Simulation summary

Pd2Au3AgIn3 (P-62m), neutral Ag-on-In antisite, 27-atom cell; GGA-PBEsol; average DOS within approximately ±0.4 eV of the Fermi level: 0.344 states/eV per atom
MgPtIn (I4mm); GGA-PBEsol; lowest ω_opt(Γ) (< 0 if imaginary): 109.5 cm^-1